Q: What does r2SCAN on HSE06 geometries give for osmium at the aluminum position (Os<sub>Al</sub>) in sapphire (Al<sub>2</sub>O<sub>3</sub>) (charge -2, spin 1/2, about C1 symmetry, nucleus: Al with 6 O at 1.79 to 2.15 Å, 2.59 Å from the atom with the most spin) (remark: this charge is never the stable one; the isotropic part lacks core polarization)?
A: The isotropic ²⁷Al hyperfine coupling a is 34.7 MHz and the axial ²⁷Al hyperfine coupling b (A∥ = a + 2b) is 2.92 MHz.

Task: estimate the HSE06 result for the calcium-gallium pair (Ca<sub>Al</sub>–Ga<sub>Al</sub>) in wurtzite AlN (charge 0, spin 1/2, about C1 symmetry, nucleus: Al with 4 N at 1.87 to 1.90 Å, 4.51 Å from the atom with the most spin) (remark: rough, as it's sensitive to the k-mesh; the isotropic part lacks core polarization).
Answer: isotropic ²⁷Al hyperfine coupling a 3.11 MHz and axial ²⁷Al hyperfine coupling b (A∥ = a + 2b) 1.63 MHz